PtSn₂S₅Se, neutral tin vacancy (V_Sn) (next to 5 S and 1 Se) in a sheet, calculated in a cell of 27 atoms
functional: EV93
remark: doubtful
electron affinity (EA): 5.08 eV

ZnCd₂SeTe₂ [#119], (100) slab, film thickness 6.6 Å
functional: DFT (PBEsol)
electron affinity (EA): 3.84 eV

Sc₂YN₃ [#11], (100) slab, film thickness 11.3 Å
functional: mTASK
electron affinity (EA): 0.53 eV

LaSe2 [P21/c], (001) surface, 4.2 Å film
functional: DFT (PBEsol)
electron affinity (EA): 3.89 eV

HgNaRbF₆ [#149], (11-20) slab, film thickness 8.8 Å
functional: HSEsol
electron affinity (EA): 7.99 eV

HgMgTe₂ [#156], (11-20) slab, film thickness 4.6 Å
functional: hybrid DFT (HSE06)
electron affinity (EA): 3.17 eV

BaTeI [#71], (010) slab, film thickness 13.0 Å
functional: DFT (PBEsol)
electron affinity (EA): 3.55 eV

CdTl₂GeSe₄ [#121], (001) slab, film thickness 10.0 Å
functional: hybrid DFT (HSE06)
electron affinity (EA): 5.29 eV

Ac2S2Te [P-3m1], (11-20) surface, 4.8 Å film
functional: DFT (PBEsol)
electron affinity (EA): 2.62 eV

AlBiO₃, (100) film, ≈8-Å-thick layer with the outermost Bi substituted by Y, indices in the ordered crystal's lattice basis
functional: HSEsol
electron affinity (EA): 2.90 eV

ScNa₂O₆I [#148], (11-20) slab, film thickness 5.5 Å
functional: DFT (r2SCAN)
electron affinity (EA): 3.90 eV

InAsS3, sheet
functional: vdW-DF3-opt2
electron affinity (EA): 4.99 eV

NaMg2AlSe4 [I-42m], (100) surface, 12.6 Å film
functional: hybrid DFT (HSE06)
electron affinity (EA): 3.75 eV

Ca2MnI6, Br substituting for I in a sheet, 1 in 24
functional: vdW-DF-C09
electron affinity (EA): 4.16 eV

CdSbP [#5], (100) slab, film thickness 8.8 Å
functional: DFT (LDA)
electron affinity (EA): 4.39 eV

Pb₂SeTe [#160], (11-20) slab, film thickness 6.5 Å
functional: hybrid DFT (HSE06)
electron affinity (EA): 3.41 eV

beta-OsP4 [P-1], (001) surface, 18.7 Å film
functional: HISS
electron affinity (EA): 4.28 eV

CdCaCs₂I₆, (10-10) film, thickness ~7 Å, Br replacing the outermost I atoms
functional: DFT (r2SCAN)
electron affinity (EA): 2.37 eV

Zr₂HfS₆ [#148], sheet, 2L
functional: rVV10
electron affinity (EA): 5.39 eV

AlAgMg₂S₄ [#121], (100) slab, film thickness 11.3 Å
functional: hybrid DFT (HSE06)
electron affinity (EA): 4.40 eV

nickel tungstate [#14], (001) slab, film thickness 7.5 Å
functional: hybrid DFT (HSE06)
remark: doubtful: the cell's symmetry or starting geometry may have kept it from a lower structure
electron affinity (EA): 4.64 eV

PbInBa₂P [#11], (010) slab, film thickness 4.7 Å
functional: HSEsol
remark: doubtful: this k-mesh is coarse for a metal
electron affinity (EA): 1.95 eV

FrAsSe₃ [#4], (100) slab, film thickness 14.8 Å
functional: DFT (r2SCAN)
electron affinity (EA): 3.09 eV

Zn₃CdS₄ [#8], (010) slab, film thickness 9.6 Å
functional: DFT (r2SCAN)
electron affinity (EA): 3.56 eV